DFT results

Cr at the Σ13 (510)[001] symmetric tilt grain boundary in bcc Mo, substituting for Mo 1.3 Å from the boundary plane, one solute atom per 0.76 nm² by r2SCAN (remark: this method missed its lab check) → segregation energy from a substitutional site in bulk Mo (negative if bound) -0.48 eV